Calculated properties

gas-phase dissociation VO(OiPr)⁻ → V(OiPr)⁻ + O
functional: ωB97M-V//ωB97X-D3(BJ)
remark: not checked against measurements
energy of dissociation at 0 K: 6.83 eV

TiP in P63/mmc, geometry optimized at the r²SCAN level
functional: HSE
Fermi velocity averaged over the Fermi surface: 4.63 ×10⁵ m/s

gaseous AlF3(NCMe), name: (acetonitrile)trifluoroaluminium
functional: binary-encounter-Bethe (BEB) theory on Hartree-Fock orbitals with an ωB97M-V threshold
remark: not checked against measurements; its ionization threshold is unsure
electron collisional ionisation rate coefficient in a Maxwellian plasma with kT_e = 2 eV: 4.1e-17 m³/s
electron collisional ionisation rate coefficient in a Maxwellian plasma with kT_e = 3 eV: 5.9e-16 m³/s
electron collisional ionisation rate coefficient in a Maxwellian plasma with kT_e = 5 eV: 6.2e-15 m³/s
electron collisional ionisation rate coefficient in a Maxwellian plasma with kT_e = 10 eV: 4.7e-14 m³/s

NF2⁻ formation from gaseous CF3NF2 by electron-induced ion-pair dissociation, leaving CF3⁺, parent molecule: pentafluoromethylamine
functional: r2SCAN-D4//ωB97X-D3(BJ)
remark: not checked against measurements
thermodynamic energy threshold E_thr at 0 K: 10.66 eV

one adsorbed W atom on the bare (10-10) surface of GaN
functional: HSE06+D3(BJ)//r2SCAN+rVV10
remark: the same calculation in r2SCAN+rVV10 missed its lab check on metal adatoms; the adatom is metastable, as it's lower once it enters or rearranges the surface; functionals disagree on its spin
E_ads (vs. isolated atom, negative = bound): -4.079 eV

gas-phase dissociative ionization e⁻ + Hf(vinyl)(OMe)3 → Hf(vinyl)(OMe)2⁺ + OCH3 + 2 e⁻
functional: ωB97M-V//ωB97X-D3(BJ)
remark: not checked against measurements
thermodynamic energy threshold E_thr at 0 K: 10.97 eV

the reaction Al(Me-amd)I* → AlI* + Me-amd* on Al/Co-terminated CoAl(110), Me-amd: N,N'-dimethylacetamidinate
functional: r2SCAN+rVV10//rev-vdW-DF2
remark: the same calculation in rev-vdW-DF2 missed its lab check; a bond is so stretched that an adsorbate may be little more than its pieces; the barrier may be far too high, as the path may not begin at the reactant's lowest pose; the slab's lower magnetic state isn't used
reaction barrier measured from the adsorbed reactant: 1.02 eV

solution-phase reaction HCl + Zn(OH)(OGa(OH)2(H2O))(H2O)2 → GaCl(OH)2(H2O) + Zn(OH)2(H2O)2 (H2O solvent), undissociated species, c = 1 mol/L, pure H2O as implicit solvent only
functional: LC-ωPBE-D3(BJ)/SMD//B3LYP-D4
remark: checked against only a few measurements
ΔG_rxn at 25 °C: 3.9 kJ mol⁻¹

gaseous Ti(OiPr)3, name: triisopropoxotitanium
functional: ωB97X-D3(BJ)
center-to-ligand d_min(Ti–O): 1.795 Å
longest Ti–O distance from the central atom to a ligand: 1.809 Å
smallest angle between two Ti–O bonds at the same Ti atom: 119 °
maximum O–Ti–O valence angle: 120 °

(Be, H) co-doped anatase TiO2 (1 Be_Ti + 2 H_i in 16 f.u.), minimum-energy configuration among those examined, no residual stress, sp. gr. P1, anatase parent-cell axes (a ≤ b), monodomain at constant strain and 0 K
functional: GGA-PBEsol
remark: the same calculation in r2SCAN+rVV10 missed its lab check
dielectric constant along b between fields of ±1 MV/cm: 63.4
induced polarization ΔP_b at 1 MV/cm (E ∥ b, polarity with the weaker response): 5.19 μC/cm2
stored energy density U under an electric field of 1 MV/cm in the less polarizable sense along b: 2.54 J/cm³
b-axis polarisation at 1 MV/cm relative to zero field (softer sense): 5.85 μC/cm2
W_st (1 MV/cm, E ∥ b, softer sense): 2.96 J/cm³

LaPt in Cmcm, structure optimized with r2SCAN, axes chosen so that b > c > a
functional: r2SCAN+SOC + Boltzmann transport with a constant relaxation time
remark: the same calculation in r2SCAN missed its lab check on Hall coefficients for a constant mean free path
weak-field ordinary Hall coefficient at 295 K with the magnetic field along the a axis: -0.272 ×10⁻¹⁰ m³/C
ordinary R_H (B ∥ b, B → 0, 295 K): -1.85 ×10⁻¹⁰ m³/C
ordinary Hall coefficient R_0 in the low-field limit (T = 295 K, H ∥ c, negative for electrons): -0.995 ×10⁻¹⁰ m³/C
ordinary Hall effect (OHE) coefficient averaged over orientations at 295 K (weak field, negative for electrons): -1.04 ×10⁻¹⁰ m³/C

HfO2 (T phase, P42/nmc symmetry), epitaxially strained to the (001) plane of the polar phase at +1% biaxial strain, in its own lowest-energy orientation
functional: GGA-PBEsol
remark: the same calculation in r2SCAN+rVV10 missed its lab check; linear only in small fields; functionals disagree widely
orientationally averaged static dielectric constant, clamped cell: 199.3
ε_⊥ at constant strain (4-fold axis in-plane): 263.0
smallest principal component of the clamped static dielectric tensor: 17.4
intermediate principal static κ at fixed strain: 262.9
highest principal static k value at fixed strain: 317.6